DFT results

r2SCAN with spin–orbit coupling gives MoCoNi6 (Amm2) a magnetocrystalline anisotropy constant of 0.11 MJ/m³, an E_MAE of 0.030 meV per magnetic atom, an anisotropy field of 0.77 T and a magnetic hardness parameter √(K/(μ₀M_s²)) of 1.04.
r2SCAN with spin–orbit coupling gives orthorhombic RuCoFe2P2 (Pmc2_1) a magnetocrystalline anisotropy constant of 0.35 MJ/m³, an E_MAE of 0.050 meV per magnetic atom, an anisotropy field of 1.2 T, a magnetic hardness parameter √(K/(μ₀M_s²)) of 0.90 and an upper limit of the energy product of 108 kJ/m³.
r2SCAN with spin–orbit coupling gives rhombohedral Fe3Mg2Sb (R-3m) a magnetocrystalline anisotropy constant of -2.06 MJ/m³ and an E_MAE of -0.42 meV per magnetic atom.
r2SCAN with spin–orbit coupling predicts that orthorhombic Co2MgLa (Amm2) has a magnetocrystalline anisotropy constant of 0.058 MJ/m³ and an E_MAE of 0.014 meV per magnetic atom.
r2SCAN with spin–orbit coupling gives orthorhombic CuFeY2 (Amm2) a magnetocrystalline anisotropy constant of 0.068 MJ/m³ and an E_MAE of 0.037 meV per magnetic atom.
r2SCAN with spin–orbit coupling gives YMnRuP2 (I-4m2) a magnetocrystalline anisotropy constant of 0.82 MJ/m³ and an E_MAE of 0.39 meV per magnetic atom.
r2SCAN with spin–orbit coupling predicts that orthorhombic IrCr5V6 (Immm) has a magnetocrystalline anisotropy constant of 0.033 MJ/m³ and an E_MAE of 0.0029 meV per magnetic atom.
r2SCAN with spin–orbit coupling gives orthorhombic VLi2I4 (Cmmm) a magnetocrystalline anisotropy constant of 0.038 MJ/m³ and an E_MAE of 0.049 meV per magnetic atom.